Simulation summary

| Formula | Space group | System | Functional | Remark | Result |
|---|---|---|---|---|---|
| iridium | Fm$\bar{3}$m | Si impurity on the (111) surface, with respect to substitutional Si on a mid-terrace top-layer Ir site, unreconstructed stepped (332) surface with 12.5 Å wide terraces separated by close-packed, {111}-microfaceted B steps, one Si every 8.1 Å along the step direction | PBEsol | not checked against measurements; the guest largely left this site as it relaxed | site energy E$_{site}$ of an impurity substituting for an outermost-layer Ir atom at the bottom of the step 0.21 eV |
| Al(C2H5)2(EtCp) adsorbed on Al-terminated NiAl(100) | - | - | detailed balance with unit sticking on RPBE//rev-vdW-DF2 | the same calculation in rev-vdW-DF2 missed its lab check on binding energies; an adsorbate's ring lies on the surface, and has nearly left its metal; some starts fell apart, so it may be short-lived | common logarithm of the desorption rate coefficient k$_{des}$ in s⁻¹ at 200 °C 10.7; common logarithm of the desorption rate coefficient k$_{des}$ in s⁻¹ at 300 °C 12.5; common logarithm of the desorption rate coefficient k$_{des}$ in s⁻¹ at 400 °C 13.7 |
| O vacancy with added S near the interface of monoclinic HfO$_2$(001) on amorphous SiO$_2$ | - | m-HfO$_2$ side of interface 1, defect-interface separation 0.2 Å | HISS | one site in one model; not checked against measurements | binding energy with respect to atomic S (positive = exothermic binding), q = 0 → 0 5.06 eV; binding energy (positive if bound) relative to a free S atom (Fermi level at the CBM of monoclinic HfO2) 4.34 eV |
| non-crystalline Ga-Zn oxide of metal composition Ga:Zn = 2:1 | - | O atom (bonded to 1 Ga and 2 Zn at 1.81 to 2.03 Å), pristine, quenched model 6 | r2SCAN | such values missed their lab check; a learned potential made the glass | ¹⁷O QCC (C_Q) 4.00 MHz; quadrupolar asymmetry parameter η$_Q$ 0.73 |
| germanium-I | - | complex formed by carbon at a substitutional site and a hydrogen interstitial defect, at the measured lattice, charge 0, C3v symmetry, local vibrational mode: the 4th highest of 4 | r2SCAN | - | fractional contribution of the defect's carbon atom to the kinetic energy of the mode 0.84; fractional contribution of the defect's hydrogen atom to the kinetic energy of the mode 0.07; fraction of the mode's kinetic energy on a Ge atom 2.06 Å from the defect's C atom (largest fraction among 3 such atoms) 0.02; 2nd largest fractional contribution to the mode kinetic energy among the 3 Ge neighbours 2.06 Å away from the C of the defect 0.02; 3rd highest kinetic energy distribution (KED) fraction among the 3 germanium atoms 2.06 Å from the defect's carbon 0.02; tilt of the defect C atom's oscillation direction away from ⟨111⟩ 0 degrees |
| gaseous GaMe2(SiH3) | - | name: dimethyl(silyl)gallium | binary-encounter-Bethe (BEB) theory on G0W0 levels//ωB97X-D3(BJ) | not checked against measurements | total cross section for ionization by electron impact at 70 eV 14.7 Å²; total cross section for ionization by electron impact at 100 eV 14.0 Å²; total cross section for ionization by electron impact at 200 eV 10.9 Å²; total cross section for ionization by electron impact at 500 eV 6.46 Å²; total cross section for ionization by electron impact at 1000 eV 3.98 Å² |
| initial complex formed between GaF$_3$ and PH$_3$ in the gas phase before protolytic cleavage to Ga(PH$_2$)F$_2$ and HF | - | total electron spin 0 | PW6B95-D3(BJ)//ωB97X-D3(BJ) | not checked against measurements | enthalpy relative to the separated reactants at 298 K -85.1 kJ/mol |
| hafnium diboride | P6/mmm | vacancy-mediated migration of tin, occupying the Hf lattice site, associated with a missing Hf atom | RPBE on r2SCAN geometries | not checked against measurements; an upper bound; activation energies built on it missed their lab check | activation energy for migration within the (001) plane 5.38 eV; upper bound on the barrier to 3D long-range migration, E$_m$ 8.75 eV; E$_{saddle}$,max (solute hops) − E$_{min}$ (solute–vacancy pair) 0.74 eV |